DFT results

A boron interstitial defect in α-Al2O3 was studied in DFT (r2SCAN), where its Eb of one added B atom equals -9.06 eV, its ΔV_rel(B_i) equals 13.7 Å³ and its net cell magnetic moment change ΔM for one added B atom equals 1 Bohr magnetons.